| Formula | Symmetry | Case | Theory | Result | experiment |
|---|---|---|---|---|---|
| SnSi3 | Pmma | - | r2SCAN | density of electronic states g(E) within roughly 0.4 eV on either side of the Fermi level 0.102 states/eV per atom | - |
| CoAgSb₂(101̄0) slab | P3̄m1, trigonal | thickness t = 7.0 Å | LDA | density of electronic states g(E) within roughly 0.2 eV on either side of the Fermi level 0.743 states/eV per atom | - |
| NaAgCo2O4 | C2/m | - | PBE | calculated E_g 0.5 eV | - |
| Sn₂Si₄C₅Ge | Pm, monoclinic | neutral C_Sn defect (4-fold site), 24 atoms/cell | PBEsol | density of electronic states g(E) within roughly 0.4 eV on either side of the Fermi level 0.140 states/eV per atom | - |
| K4ZnAs2 | R-3m | neutral K vacancy (10-fold site), 28-atom cell | PBEsol | calculated maximum bandgap in the neighbourhood of the Fermi energy 0.780 eV; calculated gap between the highest occupied and lowest unoccupied levels 0.000 eV | - |
| TaNbW2Se8 | Pmm2 | - | PBE+D3(BJ) | density of electronic states g(E) within roughly 0.4 eV on either side of the Fermi level 0.380 states/eV per atom | - |
| fcc Ru(111) slab | - | thickness t = 4.4 Å | PBEsol | vacuum work function 5.1 eV | Ru (P63/mmc): work function = 4.6 eV (metallic Ru on electrode surface) |
| zeta-Nb₄C₃ | - | neutral V_Nb defect (3-fold site), supercell of 28 atoms, under niobium-rich conditions | PET-OMat-S (machine-learned potential) | energy of formation 3.4 eV | - |
| rock-salt ZnO(001) slab | Fm3̄m, cubic | thickness t = 10.7 Å | PBE | CBM depth below vacuum 4.6 eV | ZnO (phase not stated): electron affinity = 4.1 eV (from conduction band level) |
| C16 Al₂Cu(101) slab | - | thickness t = 5.6 Å | PBEsol | vacuum work function 4.5 eV | - |
| zinc-blende TiC | F4̄3m, cubic | - | LDA | calculated maximum bandgap in the neighbourhood of the Fermi energy 0.324 eV; calculated gap between the highest occupied and lowest unoccupied levels 0.324 eV | - |
| Sb2STe2 | R3m | - | LDA | harmonic mean of the directional hole effective masses 0.192 m0 | - |
| TiVP₄O₁₄ | P1, triclinic | - | HSE03 | maximum local spin moment 0.814 μB | - |
| NbN | - | slab model of the (101̄0) surface, ~8 Å thick, outermost Nb replaced by Ta | rev-vdW-DF2 | vacuum work function 4.2 eV | - |
| LaYO₃ | P3m1, trigonal | neutral Y_La defect, in-plane strain: +2% biaxial, plane: (0001), cell size: 30 atoms, μ_i = μ_i(pure element) | PBEsol | energy of formation -0.2 eV | - |
| ZrTiN₂(112̄0) slab | P6̄m2, hexagonal | thickness t = 4.6 Å | PBEsol | density of electronic states g(E) within roughly 0.2 eV on either side of the Fermi level 0.676 states/eV per atom | - |